* α-cristobalite SiO₂(101) with a single-silanol density of 4.9 nm⁻², reaction O-Ta(NtBu)(NEtMe)2* + H2O → O-Ta(NtBu)(NEtMe)(OH)* + HNEtMe (co-reactant's ligand exchange; following O-H* + Ta(NtBu)(NEtMe)3 → O-Ta(NtBu)(NEtMe)2* + HNEtMe; the grafted Ta is bonded to one O of the surface), 1.63 nm² supercell: RPBE//r2SCAN+rVV10 (remark: not checked against measurements; the reference surface relaxed to a lower form) pre-reaction adsorption energy (negative = energetically favorable) -0.26 eV, energy of the separated products relative to the separated reactants -0.49 eV, energy of reaction ΔEr at the most favourable site studied (reactants and products both separated) -0.74 eV, ΔE (separated reactants → adsorbed products, before desorption) -0.16 eV, desorption energy of the gas-phase product -0.33 eV